Computed values

- decomposition of surface-bound CH3CH2I to surface-bound CH3CHI and H on Mo(110) with 1.8 coadsorbed CH2CHCHCH2 per nm², 1.12 nm² cell: rev-vdW-DF2 (remark: this method missed its lab check on clean surfaces' barriers; the layer has a lower arrangement that the search missed; any barrier to entering the layer is left out; only an estimate, as no saddle converged; a reactant or product has no intact minimum; further bonds break past the saddle) energy of the transition state relative to the gas-phase reactant -1.02 eV
- H abstraction from (CH3)3CNH2* forming CH3C(CH2)(CH3)NH2* and H* on Ru(0001) functionalized with 2.5 acac per nm², 1.59 nm² cell, acac: acetylacetonate: optB88-vdW//rev-vdW-DF2 (remark: the same calculation in rev-vdW-DF2 missed its lab check on clean surfaces' barriers; any barrier to entering the layer is left out) energy of the transition state relative to the gas-phase reactant -0.66 eV
- reaction Rh(acac)(cod)* → Rh(cyclo[CH2CH2CHCHCH2CHCHCH])(acac)* + H* on Rh(111) precovered with 4.5 C2H5 per nm², 1.57 nm² cell, acac: acetylacetonate, cod: 1,5-cyclooctadiene: optB88-vdW//rev-vdW-DF2 (remark: the same calculation in rev-vdW-DF2 missed its lab check on clean surfaces' barriers; any barrier to entering the layer is left out) energy of the transition state relative to the gas-phase reactant -0.11 eV